When a Cl atom (in Cl5Si2; bonded to Si, and to Hf of the surface; accepting an H bond from O) of the adsorbed product of the step O-H* + Si2Cl6 → O-Si(SiCl3)Cl2* + HCl (SiCl3 = trichlorosilyl) on hydroxylated m-HfO2(001) at a bridging OH coverage of 7.6 nm⁻² (surface concentration Γ = 0.95 nm⁻²) is calculated with r2SCAN ΔSCF on r2SCAN+rVV10 geometries (remark: its lab check passed, but had no case like this; the product may have lower forms), the binding energy Eb of the chlorine 2p3/2 level with respect to the vacuum level of the surface without adsorbates (calibrated to one measured line) is 203.92 eV.